compound  space group  case  functional  result
Al₅As₄Sb  I4̄  -  r2SCAN0  calculated smallest direct gap 3.244 eV
Ba₃In₄O₉  R3̄  same cell size and shape as Ba₃Sc₄O₉  r2SCAN  lowest optical phonon at the zone centre (negative if imaginary) -82.29 cm⁻¹; mean electronic relative permittivity 4.238; long-wavelength refractive index (mean over directions) 2.059; birefringence (extraordinary less ordinary index) 0.045
ScGaAl₂N₄  Cmmm  -  r2SCAN  mean electron mass 0.56 electron masses
K₂AuBr₄  P4/mmm  -  PBEsol  energy of formation -1.18 eV per atom